Calculated properties

## ScNiRhIr (Pmmm)
r2SCAN results
reflectance trough wavelength: 600 nm
reflectivity at the dip: 55 %

## Mg2Ir3P (R-3m)
r2SCAN results
reflectance trough wavelength: 530 nm
reflectivity at the dip: 55 %

## CrB-type SrGe (Cmcm)
r2SCAN results
reflectance trough wavelength: 470 nm
reflectivity at the dip: 40 %

## Ti3TaAl2C2 (P3m1)
r2SCAN results
reflectance trough wavelength: 540 nm
reflectivity at the dip: 41 %

## Y6SbTe2Se3 (C2/m)
r2SCAN+rVV10 results
reflectance trough wavelength: 490 nm
reflectivity at the dip: 22 %

## Sc3Ga4Ge2 (P-62m)
r2SCAN results
reflectance trough wavelength: 480 nm
reflectivity at the dip: 51 %

## BaCaCuGe3 (Fmmm)
r2SCAN results
reflectance trough wavelength: 410 nm
reflectivity at the dip: 39 %

## BaAu2BiSb (P21/m)
r2SCAN+rVV10 results
reflectance trough wavelength: 520 nm
reflectivity at the dip: 47 %

## Mg2InSb2 (P-3m1)
r2SCAN+rVV10 results
reflectance trough wavelength: 700 nm
reflectivity at the dip: 36 %

## CaAuSn2 (Cmcm)
r2SCAN results
reflectance trough wavelength: 690 nm
reflectivity at the dip: 53 %

## Li5SnAs3 (C2/c)
r2SCAN results
reflectance trough wavelength: 440 nm
reflectivity at the dip: 26 %

## Ta3Nb4Sn (P4/mmm)
r2SCAN results
reflectance trough wavelength: 460 nm
reflectivity at the dip: 46 %

## Hf2ZnAl5 (Pbam)
r2SCAN results
reflectance trough wavelength: 670 nm
reflectivity at the dip: 43 %

## Nb6PdPt (Pm-3)
r2SCAN results
reflectance trough wavelength: 580 nm
reflectivity at the dip: 64 %

## TaMoFe4 (F-43m)
r2SCAN results
reflectance trough wavelength: 740 nm
reflectivity at the dip: 57 %

## BaCuAgGe2 (I-4m2)
r2SCAN results
reflectance trough wavelength: 720 nm
reflectivity at the dip: 38 %